La-Ir-In compound La2Ir2In in Immm | DFT-r2SCAN | abs(CQ) for In: 327 MHz | frequency of the uppermost In NQR line: 53.7 MHz
Na2TeCl6 in R-3 | r²SCAN+rVV10 | in-plane electron effective mass m*ab: 5.3 m_e | c-axis electron effective mass: 3.3 m_e
HgIn4Br4 in C2/m | r²SCAN+rVV10 | mean Bader atomic volume of mercury: 36.6 Å3 | mean Bader atomic volume of indium: 28.7 Å3 | mean Bader atomic volume of bromine: 37.8 Å3
Y-Pd-Pt compound Y2Pd5Pt in Pbam | DFT-r2SCAN | EFG Vzz (Y): 0.78 ×10²¹ V/m² | EFG asymmetry parameter η at the Y site: 0.01
NiAs-type iron mononitride | DFT-r2SCAN | largest local spin moment inside an integration sphere: 2.89 μB | average spin splitting within 1 eV below the valence band maximum: 0.224 eV | average spin splitting within 1 eV above the conduction band minimum: 0.11 eV | highest degree of spin polarisation of an electric current: 0.0 % | altermagnetic stabilisation energy, min E_other − min EAM: 18 meV per magnetic atom
Ba2LaWO6 (barium lanthanum tungsten oxide) in C2/m | r²SCAN+U | abs(CQ) for La: 32.4 MHz | frequency of the uppermost La NQR line: 6.51 MHz | EFG Vzz (W): 7.68 ×10²¹ V/m² | EFG asymmetry parameter η at the W site: 0.32
C14H18Br2I2N2 in P-1 | r²SCAN+rVV10 | electron effective mass at 12° from [1−11]: 19 m_e
TiNiIrPt in Pmmm | DFT-r2SCAN | density of states at the Fermi level: 0.34 per eV per atom